* ordered GeSe0.875S0.125 (P-1), holes: r2SCAN+SOC (remark: The undoped crystal's own electrons and holes change the coefficient by 10 μV/K or more up to 10¹⁸ per cm³ at 900 K, and the second set's often at heavier doping and lower temperature too. Those values hang on the gap, and on giving electrons and holes the same relaxation time. r2SCAN usually makes a gap too narrow. HSE06 gives these bands a gap of 1.39 eV) maximum power factor divided by relaxation time at room temperature 9.0 ×10¹⁰ W/(m K² s), maximum power factor divided by relaxation time at 600 K 21 ×10¹⁰ W/(m K² s), maximum power factor divided by relaxation time at 900 K 33 ×10¹⁰ W/(m K² s)
* silver bichromate (P-1), free carriers (electrons): HSE06+SOC maximum power factor divided by relaxation time at room temperature 11 ×10¹⁰ W/(m K² s), maximum power factor divided by relaxation time at 600 K 14 ×10¹⁰ W/(m K² s), maximum power factor divided by relaxation time at 900 K 15 ×10¹⁰ W/(m K² s)
* L12 LuAl3 (Pm-3m), holes: r2SCAN+SOC (remark: The undoped crystal's own electrons and holes change the coefficient by 10 μV/K or more up to 10²¹ per cm³ at 300 K, up to 10²¹ at 600 K and up to 10²¹ at 900 K, and the second set's often at heavier doping and lower temperature too. Those values, of which some even have their sign reversed, hang on the overlap, and on giving electrons and holes the same relaxation time. r2SCAN can close a real gap. HSE06 gives these bands no gap) maximum power factor divided by relaxation time at room temperature 0.0087 ×10¹⁰ W/(m K² s), maximum power factor divided by relaxation time at 600 K 0.0071 ×10¹⁰ W/(m K² s)
* ZnGa2TeSe3 (P1), holes: HSE06+SOC largest ratio of power factor to scattering time at room temperature with a thermopower of at least 100 μV/K in magnitude 5.0 ×10¹⁰ W/(m K² s), largest ratio of power factor to scattering time at 600 K with a thermopower of at least 100 μV/K in magnitude 23 ×10¹⁰ W/(m K² s)
* CuPS3 (P42/mnm), holes: HSE06+SOC maximum power factor divided by relaxation time at room temperature 14 ×10¹⁰ W/(m K² s), maximum power factor divided by relaxation time at 600 K 30 ×10¹⁰ W/(m K² s), maximum power factor divided by relaxation time at 900 K 39 ×10¹⁰ W/(m K² s)
* YMgScS4 (Imma), electrons: r2SCAN+SOC largest ratio of power factor to scattering time at room temperature with a thermopower of at least 100 μV/K in magnitude 2.9 ×10¹⁰ W/(m K² s), largest ratio of power factor to scattering time at 600 K with a thermopower of at least 100 μV/K in magnitude 22 ×10¹⁰ W/(m K² s)
* strontium hafnate (P4/mbm), holes: HSE06+SOC maximum power factor divided by relaxation time at room temperature 18 ×10¹⁰ W/(m K² s), maximum power factor divided by relaxation time at 600 K 48 ×10¹⁰ W/(m K² s), maximum power factor divided by relaxation time at 900 K 69 ×10¹⁰ W/(m K² s)
* TiCoRuAl (F-43m), holes: r2SCAN+SOC (remark: The undoped crystal's own electrons and holes change the coefficient by 10 μV/K or more up to 10¹⁹ per cm³ at 300 K, up to 10²⁰ at 600 K and up to 10²⁰ at 900 K, and the second set's often at heavier doping and lower temperature too. Those values hang on the gap, and on giving electrons and holes the same relaxation time. HSE06 gives these bands a gap of 0.80 eV) maximum power factor divided by relaxation time at room temperature 10 ×10¹⁰ W/(m K² s), maximum power factor divided by relaxation time at 600 K 26 ×10¹⁰ W/(m K² s), maximum power factor divided by relaxation time at 900 K 48 ×10¹⁰ W/(m K² s)